[r²SCAN] KYHf2O6 (Amm2): formation energy = -3.57 eV per atom